rev-vdW-DF2 gives atomic sulfur on Cu(100) (1.7 × 10¹⁴ S atoms/cm², lowest-energy position) a height of S above the clean surface's top atoms of 1.42 Å, a distance from S to the nearest Cu of 2.28 Å and a Bader charge of S of -0.59 e.